First-principles data

A neutral missing Co atom (v_Co) in orthorhombic hafnium cobalt arsenide HfCoAs (space group Pnma, no. 62) (supercell of 24 atoms) was studied in HISS, where its density of states within about 0.4 eV of the Fermi energy equals 0.263 states/eV per atom.

Within HSE06, an In-on-Y substitution (In_Y) in tetragonal Ba1 F1 Se2 Y1 (space group P4/mmm, no. 123) (substitution level 1/8) is found to have a calculated maximum gap around the Fermi energy of 2.277 eV and a calculated energy of the lowest unoccupied state relative to the highest occupied state of 2.277 eV.

Within HSE06, a (11-20) film of NiF3 (about 10 Å thick, with Br for the outermost F) (remark: doubtful) is found to have a calculated energy gap of 0.90 eV.

Pt substituting for Pd in CaPd2Zn2 (space group P4/mbm) (1 in 12) was studied in vdW-DF-cx, where its density of states within about 0.4 eV of the Fermi energy equals 0.334 states/eV per atom.

A neutral Ga interstitial in Ga5P4Sb (space group Cm) (30-atom cell, from the pure elements) was studied in LDA (remark: doubtful: it includes the strain energy of another functional's geometry), where its energy of formation equals 2.69 eV.

Within r2SCAN, a neutral Ga-on-Ti antisite in HfTiNi2Cu2Ga2 (space group P-4m2) (32-atom cell, from the pure elements) is found to have an energy of formation of 1.55 eV.

Within HSE06, Fe2MnGeN (space group I4/mcm) (remark: doubtful: the run may have ended in a false, metastable or unconverged electronic or spin state) is found to have a net magnetization of 0.61 μ_B/atom.

orthorhombic intermetallic V₂WCr₃ (space group Cmmm, no. 65) was studied in PBEsol, where its lowest optical-branch frequency at the BZ center (negative for an imaginary mode) equals 150.5 cm^-1.

The (110) surface of GaInAs2 (space group Pmc21) (3.6 Å film) was studied in HSE06, where its EA equals 3.31 eV.

Within PBEsol, tetragonal Ag2 Au1 Se4 Si1 (space group I4̄2m, no. 121) is found to have a density of states within about 0.2 eV of the Fermi energy of 0.646 states/eV per atom, a Hill shear modulus of 13.90 GPa, an isotropic Young's modulus in the Voigt–Reuss–Hill (VRH) scheme of 38.92 GPa, an elastic constant C11 of 75.24 GPa, an elastic constant C12 of 61.28 GPa and an elastic constant C13 of 58.60 GPa.

Within EV93, monoclinic Cl1 Fe1 Li1 Mo1 O4 (space group P2₁/m, no. 11) is found to have a largest local spin magnetic moment μ_spin of 3.574 μB.

Within PBEsol, Co4Ga (space group I4/m) is found to have a cell volume per atom of 10.8 A^3/atom.

Within PBEsol, orthorhombic intermetallic RuNiGaAl (space group Pmmm, no. 47) is found to have a density of states within about 0.4 eV of the Fermi energy of 0.328 states/eV per atom, a Hill shear modulus of 99.24 GPa, an isotropic Young's modulus in the Voigt–Reuss–Hill (VRH) scheme of 255.8 GPa and a VRH Poisson's ratio of 0.289.

Within PET-OMat-S (machine-learned potential), a Sr-on-K substitution (Sr_K) (site 2 of 2) in rhombohedral potassium indium bismuth chloride K₂InBiCl₆ (space group R3, no. 146) (substitution level 1/8) is found to have a ΔE_sub of -1.07 eV.

A neutral P-on-In antisite in InAl3P3As (space group Pmm2) (32-atom cell) was studied in HSE06, where its calculated maximum gap around the Fermi energy equals 0.726 eV.

An Au-on-Cu substitution (Au_Cu) (site 2 of 2) in hexagonal intermetallic YbCu₂ (space group P6₃/mmc, no. 194) (4.17% Au substitution) was studied in r2SCAN, where its unit-cell parameter a equals 5.193 angstrom, its c-axis length equals 8.447 angstrom, its avg. dopant–NN distance (6 neighbors) equals 2.675 angstrom and its change in cell volume per atom equals 1.254 %.

Within PBEsol+SOC, the (100) surface of UNi2As2 (space group P4/nmm) (4.1 Å film) (remark: doubtful) is found to have a γ_surf of 1.05 J/m².

orthorhombic intermetallic AuAg₂InSn (space group Fmm2, no. 42) was studied in PBEsol (remark: doubtful: the cell and its end members may not have kept one structure), where its ΔH_mix relative to AuAg₂In₂ (I4mm) and AuAg₂Sn₂ (I4mm) equals 18.86 meV atom⁻¹.

Within MACE-MPA-0 (machine-learned potential), monoclinic Cu2 Mg1 S2 Se1 Si1 Te1 (space group Cm, no. 8) is found to have a B_0 of 57 GPa.

Within PBEsol, neutral antisite Ba on the Li sublattice (Ba_Li) in tetragonal ordered Na₀.₅Li₀.₅BaH₃ (space group P4/mmm, no. 123) (supercell of 40 atoms) (remark: doubtful: the moment doesn't fit the electron count, so bands are partly filled on this k-mesh) is found to have a M_tot per cell of 0.778 μB and a largest local spin magnetic moment μ_spin of 0.047 μB.

Within r2SCAN, a Ca-on-Sc substitution (Ca_Sc) in rhombohedral yttrium scandium aluminum oxide Y₂ScAlO₆ (space group R3̄, no. 148) (substitution level 1/4) is found to have a ΔE_sub of 5.13 eV.

Sc4Ag2CuAl (space group R-3m) was studied in HISS, where its density of states within about 0.2 eV of the Fermi energy equals 0.494 states/eV per atom.

The (10-10) surface of Ti6In2O (space group P-3m1) (15.2 Å film) was studied in LDA, where its density of states within about 0.2 eV of the Fermi energy equals 1.268 states/eV per atom.

Within HSEsol, tetragonal hafnium nitride Hf₅N₄ (001) (space group I4/m, no. 87) (9.1 Å thick film) is found to have a density of states within about 0.2 eV of the Fermi energy of 0.340 states/eV per atom.

Within EAM (force field), rhombohedral intermetallic Ti₈Ta₆Al (space group R3̄, no. 148) is found to have a cell volume per atom of 18.1 A^3/atom.

Within PBEsol+SOC, orthorhombic intermetallic Mg₅Pt₆Al (space group Immm, no. 71) is found to have a density of states within about 0.4 eV of the Fermi energy of 0.234 states/eV per atom.

Within PBEsol, ZrMoN (space group P4/nmm) (remark: without LO-TO splitting) is found to have an ω_max(Γ) of 564 cm^-1.

Within r2SCAN, orthorhombic intermetallic AgCuAu₂Sn₂ (100) (space group Immm, no. 71) (6.0 Å thick film) is found to have a γ_surf of 0.75 J/m².

A Cd-on-Sn substitution (Cd_Sn) in tetragonal intermetallic Sc₆AlSn (space group P4/mmm, no. 123) (substitution level 1/4) was studied in r²SCAN+SOC (remark: doubtful: it includes the strain energy of another functional's geometry), where its ΔE_sub equals 1.10 eV.

Within Stillinger-Weber (force field), Cd4HgSTe4 (space group R3m) is found to have a lowest optical-branch frequency at the BZ center (negative for an imaginary mode) of 29.07 cm^-1.

monoclinic intermetallic PdAuCu₃ (space group C2/c, no. 15) was studied in SevenNet-l3i5 (machine-learned potential), where its Hill shear modulus equals 40.02 GPa, its isotropic Young's modulus in the Voigt–Reuss–Hill (VRH) scheme equals 110.4 GPa, its VRH Poisson's ratio equals 0.379, its polycrystalline longitudinal sound velocity equals 4.160 km s⁻¹, its shear sound speed (polycrystalline) equals 1.835 km s⁻¹ and its elastic-constant Debye temperature T_D equals 257.1 K.

Neutral O at an interstitial site (Oᵢ) in orthorhombic As3 Ga5 In1 P3 (space group Pmm2, no. 25) (supercell of 24 atoms) was studied in DD-r²SCANH, where its calculated maximum gap around the Fermi energy equals 1.771 eV and its calculated energy of the lowest unoccupied state relative to the highest occupied state equals 1.771 eV.